Computed values

| crystal | symmetry | case | method | remark | result |
|---|---|---|---|---|---|
| gas-phase ion-pair formation e⁻ + NbCl5(OMe2) → NbCl4(OMe2)⁺ + Cl⁻ + e⁻ | - | - | B2GP-PLYP-D3(BJ)//ωB97X-D3(BJ) | not checked against measurements | 0 K thermochemical limit for the reaction 6.63 eV |
| h-BN | P63/mmc | N on B's site, net spin 1 μB at charge +1 and 0 μB at charge 0 | r2SCAN + one-dimensional multiphonon theory with HSE06 coupling | from an extrapolated curve; such values missed their lab check badly, and real capture can be far faster | direct multiphonon hole capture cross-section at room temperature, charge state 0 8.7e-18 cm² |
| a free-standing (110) film of 4 cation layers cut from rutile (P42/mnm) SnO2 | - | 2×1 cell, with 2 HF taken up on each face per 43 Å² cell | r2SCAN on r2SCAN+rVV10 geometries | not checked against measurements; sensitive to the arrangement of H | absolute electrostatic potential energy difference between the vacuum regions on either side of the slab 0.00 eV |
| Si42C10O64 model of amorphous silicon oxycarbide containing 9 at.% carbon and no hydrogen | - | reaction Si-C + CH3OH → Si-OCH3 + H-C of one molecule with one Si-C bond, scission of one typical 1.93 Å bond, first shell of attacked Si: 2 O + 2 C, of departing C: 4 Si, Si–C–Si angles involving this bond 109°, 113° and 117° | PBE0-D3(BJ) on r2SCAN+rVV10 geometries | the glass is a bond-switching model | calculated Γ-point band gap of the cell before the molecule is introduced 6.71 eV; calculated supercell band gap at Γ with the unreacted molecule nearby 6.75 eV; calculated zone-centre energy gap of the cell at the reaction's saddle point 6.79 eV; calculated zone-centre energy gap of the cell at the product geometry 6.85 eV |